First-principles data

compound, space group, functional, maximum atom-resolved spin moment [Bohr magnetons]
cesium nickel antimonide Cs2NiSb2, Cmcm, DFT-PBE, 0.000